DFT results

amorphous In-Ga-Zn oxide (In:Ga:Zn = 10:1:1), O atom (bonded to 3 In; 3.29 Å from the defect) at an O vacancy (charge +2; the missing O was bonded to 4 In; nearest metals In at 2.1 Å, In at 2.3 Å, In at 2.7 Å, In at 2.9 Å and In at 3.2 Å) by LAK on r²SCAN geometries (remark: such values missed their lab check; a learned potential made the glass) => ¹⁷O C_Q 3.93 MHz
low-density non-crystalline InGaZnO4 (mass density 5.24 g/cm³), O atom (bonded to 2 Ga and 1 Zn at 1.83 to 2.06 Å), quenched sample no. 4, free of defects by HSE06 on r²SCAN geometries (remark: such values missed their lab check; a learned potential made the glass) => ¹⁷O C_Q 4.53 MHz
amorphous In-Ga-Zn oxide (In:Ga:Zn = 5:1:6), O atom (bonded to 1 In and 3 Zn; 3.86 Å from the defect) at interstitial H (charge +1; as a hydroxyl; nearest metals In at 2.5 Å, In at 2.7 Å, In at 2.7 Å, Zn at 2.8 Å and Zn at 3.0 Å) by LAK on r²SCAN geometries (remark: such values missed their lab check; a learned potential made the glass) => ¹⁷O C_Q 2.79 MHz
a-InGaZnO (In:Ga:Zn = 4:1:1), O atom (bonded to 2 In, 1 Ga and 1 Zn; to 1 In, 1 Ga and 1 Zn without the defect; 3.27 Å from the defect) at interstitial H (charge -1; as a hydroxyl; nearest metals Zn at 2.5 Å, In at 2.8 Å, In at 2.8 Å, Ga at 3.0 Å and Ga at 3.1 Å) by r²SCAN (remark: such values missed their lab check; a learned potential made the glass; it may ionize in a larger cell; metals trap two of the electrons, and in HSE06 such forms are almost never as stable as charge +1) => ¹⁷O C_Q -3.94 MHz, electric field gradient asymmetry parameter 0.04